- LiTaTeO6 (space group R3): HSE06 calculated Eg (direct) 4.67 eV, calculated band gap with SOC 4.36 eV
- CdBeS2 (space group Pna21): HSE06 calculated Eg (direct) 3.64 eV
- Mg2CdZnSe4 (space group I-42m): r²SCANh calculated Eg (direct) 2.80 eV, crystallographic density Dx 4.35 g/cm³, energy relative to competing phases 10 meV/atom
- Hf(CN2)2 (space group Pbcn): HSE06 calculated Eg (direct) 3.79 eV, crystallographic density Dx 3.72 g/cm³, energy relative to competing phases 42 meV/atom
- AuAsO4 (space group C2/c): HSE06 calculated Eg (direct) 3.79 eV
- TaRuSb (space group F-43m): HSE06 calculated Eg (direct) 2.60 eV
- MnZrO3 (space group R-3): HSE06 calculated Eg (direct) 4.57 eV
- Ba2Cu2S3 (space group C2/m): HSE06 calculated Eg (direct) 2.17 eV, calculated band gap with SOC 2.09 eV, crystallographic density Dx 5.17 g/cm³, energy relative to competing phases 82 meV/atom